Calculated properties

formula	symmetry	functional	remark	heat of formation [eV per atom]
MgHfIrAl	F-43m	PET-MAD-S 1.6 (machine-learned potential)	-	-0.6
Ga4PAsSb2	Pmm2	DFT-r2SCAN	-	-0.3
Ba9TeSe2	C2/m	vdW-DF3-opt2	-	-0.9
Li5PSe	P4/mmm	PBEsol+D3(BJ)	doubtful: it includes the strain energy of another functional's geometry	-0.9
NaLiSn2F6	R3	PET-MAD-S 1.6 (machine-learned potential)	-	-2.7
ZrCu3NiGa	R3m	PET-OMat-S (machine-learned potential)	-	-0.2
VSnS2Se2	P-3m1	DFT-HSE06	doubtful: it includes the strain energy of another functional's geometry	-0.6
Ca3Ga2P4	C2/c	DFT-r2SCAN	-	-1.0